First-principles data

Cs3B6H12Se4Br in P6_3mc by r²SCAN shifted to the HSE06 gap -> absorption threshold for vertical transitions at α = 1 μm⁻¹ 5.66 eV, theoretical offset of the absorption onset above the band gap 0.04 eV, absorption threshold for vertical transitions at α = 10 μm⁻¹ 5.76 eV, direct absorption coefficient at 589 nm 0.00 per μm, η_max of an ideal 0.5 μm thick solar cell (direct transitions only) 0.0 %
Na4TiS4 in P-42_1c by r²SCAN shifted to the HSE06 gap -> absorption threshold for vertical transitions at α = 1 μm⁻¹ 3.41 eV, theoretical offset of the absorption onset above the band gap 0.03 eV, absorption threshold for vertical transitions at α = 10 μm⁻¹ 3.67 eV, direct absorption coefficient at 589 nm 0.00 per μm, η_max of an ideal 0.5 μm thick solar cell (direct transitions only) 1.6 %
Cs2OsO2F4 in I4/mmm by r²SCAN shifted to the HSE06 gap -> absorption threshold for vertical transitions at α = 1 μm⁻¹ 5.39 eV, theoretical offset of the absorption onset above the band gap 2.23 eV, absorption threshold for vertical transitions at α = 10 μm⁻¹ 5.78 eV, direct absorption coefficient at 589 nm 0.00 per μm, η_max of an ideal 0.5 μm thick solar cell (direct transitions only) 0.2 %
SrAl2O4 (strontium monoaluminate) in Ama2 by r²SCAN shifted to the HSE06 gap -> absorption threshold for vertical transitions at α = 1 μm⁻¹ 6.43 eV, theoretical offset of the absorption onset above the band gap 0.87 eV, absorption threshold for vertical transitions at α = 10 μm⁻¹ 6.98 eV, direct absorption coefficient at 589 nm 0.00 per μm, η_max of an ideal 0.5 μm thick solar cell (direct transitions only) 0.0 %
C13H13Cl2NO in P2_1 by r²SCAN+rVV10 shifted to the HSE06 gap -> absorption threshold for vertical transitions at α = 1 μm⁻¹ 4.78 eV, theoretical offset of the absorption onset above the band gap 0.06 eV, absorption threshold for vertical transitions at α = 10 μm⁻¹ 4.84 eV, direct absorption coefficient at 589 nm 0.00 per μm, η_max of an ideal 0.5 μm thick solar cell (direct transitions only) 0.0 %
Cs2Li2ZnF6 in R-3m by r²SCAN shifted to the HSE06 gap -> absorption threshold for vertical transitions at α = 1 μm⁻¹ 8.70 eV, theoretical offset of the absorption onset above the band gap 0.86 eV, absorption threshold for vertical transitions at α = 10 μm⁻¹ 9.13 eV, direct absorption coefficient at 589 nm 0.00 per μm, η_max of an ideal 0.5 μm thick solar cell (direct transitions only) 0.0 %
PbTi3O7 in P2_1/m by r²SCAN shifted to the HSE06 gap -> absorption threshold for vertical transitions at α = 1 μm⁻¹ 3.73 eV, theoretical offset of the absorption onset above the band gap 0.42 eV, absorption threshold for vertical transitions at α = 10 μm⁻¹ 4.31 eV, direct absorption coefficient at 589 nm 0.00 per μm, η_max of an ideal 0.5 μm thick solar cell (direct transitions only) 0.3 %
Mg30CdZnO32 in P4/mmm by r²SCAN shifted to the HSE06 gap -> absorption threshold for vertical transitions at α = 1 μm⁻¹ 6.13 eV, theoretical offset of the absorption onset above the band gap 0.40 eV, absorption threshold for vertical transitions at α = 10 μm⁻¹ 6.61 eV, direct absorption coefficient at 589 nm 0.00 per μm, η_max of an ideal 0.5 μm thick solar cell (direct transitions only) 0.0 %
C6H6B2O4F2 in P-1 by r²SCAN+rVV10 shifted to the HSE06 gap -> absorption threshold for vertical transitions at α = 1 μm⁻¹ 3.85 eV, theoretical offset of the absorption onset above the band gap 0.01 eV, absorption threshold for vertical transitions at α = 10 μm⁻¹ 4.15 eV, direct absorption coefficient at 589 nm 0.00 per μm, η_max of an ideal 0.5 μm thick solar cell (direct transitions only) 0.2 %
C12H9ClN2O2Ru in P-1 by r²SCAN+rVV10 shifted to the HSE06 gap -> absorption threshold for vertical transitions at α = 1 μm⁻¹ 3.55 eV, theoretical offset of the absorption onset above the band gap 0.07 eV, absorption threshold for vertical transitions at α = 10 μm⁻¹ 3.67 eV, direct absorption coefficient at 589 nm 0.00 per μm, η_max of an ideal 0.5 μm thick solar cell (direct transitions only) 1.0 %
MgFeF4 in P-1 by r²SCAN+U shifted to the HSE06 gap -> absorption threshold for vertical transitions at α = 1 μm⁻¹ 6.02 eV, theoretical offset of the absorption onset above the band gap 2.13 eV, absorption threshold for vertical transitions at α = 10 μm⁻¹ 8.01 eV, direct absorption coefficient at 589 nm 0.00 per μm, η_max of an ideal 0.5 μm thick solar cell (direct transitions only) 0.0 %
Ba3Se2Br2 in C2/m by r²SCAN+rVV10 shifted to the HSE06 gap -> absorption threshold for vertical transitions at α = 1 μm⁻¹ 3.70 eV, theoretical offset of the absorption onset above the band gap 0.22 eV, absorption threshold for vertical transitions at α = 10 μm⁻¹ 4.23 eV, direct absorption coefficient at 589 nm 0.00 per μm, η_max of an ideal 0.5 μm thick solar cell (direct transitions only) 0.5 %
Na3Mg2P5O16 in P2/c by r²SCAN shifted to the HSE06 gap -> absorption threshold for vertical transitions at α = 1 μm⁻¹ 7.75 eV, theoretical offset of the absorption onset above the band gap 0.99 eV, absorption threshold for vertical transitions at α = 10 μm⁻¹ 9.17 eV, direct absorption coefficient at 589 nm 0.00 per μm, η_max of an ideal 0.5 μm thick solar cell (direct transitions only) 0.0 %
RbBeI3 in C2/m by r²SCAN+rVV10 shifted to the HSE06 gap -> absorption threshold for vertical transitions at α = 1 μm⁻¹ 5.18 eV, theoretical offset of the absorption onset above the band gap 0.20 eV, absorption threshold for vertical transitions at α = 10 μm⁻¹ 5.43 eV, direct absorption coefficient at 589 nm 0.00 per μm, η_max of an ideal 0.5 μm thick solar cell (direct transitions only) 0.0 %
GaBF4 in Pnma by r²SCAN shifted to the HSE06 gap -> absorption threshold for vertical transitions at α = 1 μm⁻¹ 6.31 eV, theoretical offset of the absorption onset above the band gap 0.17 eV, absorption threshold for vertical transitions at α = 10 μm⁻¹ 6.42 eV, direct absorption coefficient at 589 nm 0.00 per μm, η_max of an ideal 0.5 μm thick solar cell (direct transitions only) 0.0 %
K2MgS2 in Ibam by r²SCAN+rVV10 shifted to the HSE06 gap -> absorption threshold for vertical transitions at α = 1 μm⁻¹ 4.36 eV, theoretical offset of the absorption onset above the band gap 0.37 eV, absorption threshold for vertical transitions at α = 10 μm⁻¹ 5.09 eV, direct absorption coefficient at 589 nm 0.00 per μm, η_max of an ideal 0.5 μm thick solar cell (direct transitions only) 0.0 %